Simulation summary

Within hybrid DFT (HSE06), O_i near the a-ZrO2/a-Al2O3 interface (a-Al2O3, distance to interface 1 = 1.5 Å, q = +2: bonds to 1 Al + 3 Zr, q = -2: bonds to 3 Al + 1 Zr) (remark: one site in one model; a metastable level; the defect moves or rebonds away from this site; its depth differs with its charge; this method missed its lab check) is found to have a transition level above valence band of amorphous ZrO2 (+2/+1) of 1.60 eV, a transition level below conduction band of amorphous ZrO2 (+2/+1) of 3.46 eV, a transition level above valence band of amorphous Al2O3 (+2/+1) of 1.60 eV and a transition level below conduction band of amorphous Al2O3 (+2/+1) of 3.84 eV.

Ta(NtBu)(NEt2)3 adsorbed on bare wurtzite ZnO(10-10) (coverage 0.54 per nm², intact) was studied in r2SCAN+rVV10, where its net Bader charge on the adsorbate equals 0.23 e and its vacuum level shift on adsorption equals -0.91 eV.

Scandium on the aluminum site in YAl3N4 (Cm, monoclinic) (ordered alloy, Wyckoff position 2a, coordinated by 4 N at an average distance of 1.95 Å) was studied in r2SCAN with HSE06 band edges (remark: a further charge may be stable), where its only stable charge equals 0.00 e.

An N atom (in C12H33N4Zr; bonded to 2 C and Zr; one of 3 alike) of reacted Zr(NEtMe)4 (turned into C12H33N4Zr (with H from the slab, on O)) on OH/NH-terminated β-Si3N4(0001) with 6.0 OH nm⁻² and 6.0 NH nm⁻² (adsorbed at an areal density of 0.67/nm²) was studied in r2SCAN ΔSCF on r2SCAN+rVV10 geometries (remark: its lab check passed, but had no case like this; the surface is metastable, as it has a lower form; other products may be lower), where its core-level N 1s binding energy (from the vacuum level of the adsorbate-free surface, calibrated to one measured line) equals 402.71 eV, its core-level N 1s binding-energy shift (relative to the substrate's own line) equals -0.11 eV, its initial-state part of the N 1s shift (relative to the substrate's own line) equals -0.28 eV and its final-state (screening) part of the N 1s shift (relative to the substrate's own line) equals 0.17 eV.

Within r2SCAN+rVV10 on rev-vdW-DF2 geometries, an ordered monolayer of the sulfonic acid C4H10O3S (R-SO3H → RSO3* + ½ H2, R = butyl) on clean Rh(111) (surface density 3.22 molecules per nm², 1 in each cell) (remark: not checked against measurements) is found to have a reaction energy per molecule (from the uncoated surface and the gas, negative if favourable) of -1.76 eV and a work function of the uncoated surface of 5.25 eV.

Within ωB97X-D3(BJ), the encounter complex of MoI4 and N2H4 en route to the oxidative-addition product Mo(NH2)2I4 in the gas phase (triplet electronic state) is found to have an entropy at 298 K and 1 bar relative to the separated reactants of -156.3 J/(mol K), a total Hirshfeld charge on the first reactant's atoms of -0.17 e and a net spin population on the first reactant's atoms of 1.97.

Within HSE06 on r2SCAN geometries, an In atom (with a share of the trapped electrons; neighbours O at 2.18, 2.20, 2.30 and 2.38 Å; nearest metal Ga at 2.70 Å; 1.98 Å from the defect) at an O vacancy (charge 0; the missing O was bonded to 1 In and 3 Ga; nearest metals Ga at 1.4 Å, In at 2.0 Å, Ga at 2.3 Å, Ga at 2.6 Å and Ga at 3.5 Å) in amorphous phase of In-Ga-Zn-O with 1:2:1 cation stoichiometry (remark: such values missed their lab check, which had only other elements; a learned potential made the glass) is found to have a quadrupole coupling C_Q of ¹¹⁵In of -281 MHz and a field-gradient asymmetry η of 0.86.

Within RPBE//rev-vdW-DF2, the TiCl4* + H* → TiCl3* + HCl* step on Al-terminated Al3Ti(110) bearing a H precoverage of 17.1 atoms per nm² (simulation cell of 1.4 nm² in the surface plane) (remark: an adsorbed state may be short-lived; the barrier may be far too high, as the path may not begin at the reactant's lowest pose; the surface itself rearranges; the layer rearranges into a higher form than its reference, and a lower one may exist; the search may have missed a lower arrangement of the layer) is found to have an activation barrier from the separately adsorbed reactants of 2.54 eV.